When an O vacancy near the Al$_{2}$O$_{3}$/As-terminated In$_{0.5}$Ga$_{0.5}$As(001) interface (1.8 Å into the amorphous Al2O3 from interface 1, the upper As-terminated (001) face of In0.5Ga0.5As against Al2O3, total charge 0, reaction: the O vacancy + H2 → 2 H on its cations) is calculated with RPBE (remark: one path at one site in one model; not checked against measurements), the E$_{a}$,fwd is 0.16 eV, the E$_{TS}$ − E$_{FS}$ is 1.74 eV and the ΔE$_{rxn}$ is -1.58 eV.